DFT results

With PBEsol, we obtain for W₅Ni (Cmmm) a heat of formation of 0.14 eV per atom.
With PET-OMat-S (machine-learned potential), we obtain for Mn4Co3Fe (P4/mmm) a heat of formation of -0.02 eV per atom.
With HSE06, we obtain for Co3Fe2Pt (P3m1) (remark: doubtful: it includes the strain energy of another functional's geometry) a heat of formation of -0.19 eV per atom.
Calculations on WS₃ (tungsten trisulphide) (P1̄) with r2SCAN+D3(BJ) yield a heat of formation of -0.50 eV per atom.
With optPBE-vdW, we obtain for WTiMo₂Te₈ (Imm2) (remark: doubtful: it includes the strain energy of another functional's geometry) a heat of formation of -0.25 eV per atom.
Calculations on Ba₂SbSiAs (P2₁/m) with PBEsol yield a heat of formation of -0.78 eV per atom.
Calculations on NbAl₅ (R32) with MACE-MPA-0 (machine-learned potential) yield a heat of formation of -0.26 eV per atom.
Calculations on La₃AsOS₂ (C2/m) with MACE-MPA-0 (machine-learned potential) yield a heat of formation of -2.28 eV per atom.